First-principles data

HSE predicts that Gd on Bi's site in rhombohedral Bi2Se3 in R-3m has a nearest-neighbour distance d_NN of Gd (neighbour: Se), charge 0 of 2.88 angstrom and a Gd displacement from the ideal lattice site, charge state 0 of 0.12 angstrom.
DD-RSH-CAM predicts that substitutional Gd on the Mo site (GdMo) in 2H-molybdenum(IV) selenide has a nearest-neighbour distance d_NN of Gd (neighbour: Se), charge 0 of 2.73 angstrom, a Gd displacement from the ideal lattice site, charge state 0 of 0.00 angstrom, a nearest-neighbour distance d_NN of Gd (neighbour: Se), charge -1 of 2.73 angstrom, a Gd displacement from the ideal lattice site, charge state -1 of 0.02 angstrom, a nearest-neighbour distance d_NN of Gd (neighbour: Se), charge -2 of 2.72 angstrom and a Gd displacement from the ideal lattice site, charge state -2 of 0.03 angstrom.